Simulation summary

α-cristobalite SiO2(101) with a single-silanol density of 4.9 nm⁻², reaction O-H* + In(NMe2)3 → O-In(NMe2)2* + HNMe2 (first ligand exchange), cell area 1.63 nm² by r²SCAN+rVV10 (remark: this method missed its lab check on barriers; no saddle was found) → forward barrier relative to the initial state of the path 0.00 eV